Task: estimate the ωB97M-V//ωB97X-D3(BJ) result for gaseous CdH (name: cadmium monohydride).
Answer: Cd(5s) character of the attached electron's orbital at the anion's equilibrium geometry 41 %, H(1s) character of the attached electron's orbital at the anion's equilibrium geometry 38 %, contribution from outside the free atoms' occupied shells to the extra electron's orbital in the optimised anion 20 % and root-mean-square radius of the excess electron's orbital at the optimized anion geometry 2.4 angstrom